| Compound | Space group | Functional | Result |
|---|---|---|---|
| MnIrSi$_2$ | Fm$\bar{3}$m | DFT-r2SCAN | bulk elastic modulus 271 GPa |
| AuTaO$_4$ | P2/c | DFT-r2SCAN | shear modulus μ 61 GPa; Young modulus 162 GPa |